When a complex of a S dopant on a C site and the C vacancy in 4H-SiC (4H polytype, charge +1, spin 1/2, on the hexagonal site of C and the quasi-cubic site of C, about Cs symmetry, nucleus: C with 4 Si at 1.87 to 2.01 Å, 3.46 Å from the atom with the most spin, mean of 2 alike) is calculated with HSE06 hybrid DFT, the carbon-13 contact hyperfine coupling is 35.8 MHz, the ¹³C anisotropic hyperfine parameter b (A∥ = a + 2b) is 4.62 MHz, the integrated spin magnetization in the atom's Voronoi volume is 0.048 electrons, the site-projected net spin of s character (PAW sphere) is 0.006 electrons and the l = 1 component of the spin population in the atom's PAW sphere is 0.025 electrons.